DFT results

1. Ga on Si's site near the interface of Si3N4 on the polar faces of GaN, 1.7 Å into the amorphous Si3N4 from interface 1, the Ga face, (0001), of GaN against Si3N4, at a site bonded to 4 N: r2SCAN meta-GGA (remark: one site in one model; shallow levels aren't counted) stable charge state at the VBM of GaN 0.00 e, most stable defect charge when the Fermi energy is at the bottom of the GaN conduction band -1 e
2. O vacancy near the interface of SiO$_{2}$ on polar GaN surfaces, 1.4 Å into the amorphous SiO2 from interface 2, the N face, (000-1), of GaN against SiO2: HISS (remark: one site in one model; shallow levels aren't counted; includes a wider rearrangement of the stack) stable charge state at the VBM of GaN 2 e, most stable defect charge when the Fermi energy is at the bottom of the GaN conduction band 0.00 e
3. interstitial oxygen close to the interface between Al$_{2}$SiO$_{5}$ and GaN(0001), 0.0 Å into the amorphous Al2SiO5 from interface 2, the N face, (000-1), of GaN against Al2SiO5, bonded to 1 Al + 3 Ga at charge +2, bonded to 1 Ga + 2 Si at charge -2: r2SCAN meta-GGA (remark: one site in one model; shallow levels aren't counted; includes a wider rearrangement of the stack; the defect moves or rebonds away from this site; its depth differs with its charge) stable charge state at the VBM of GaN 2 e, most stable defect charge when the Fermi energy is at the bottom of the GaN conduction band -2 e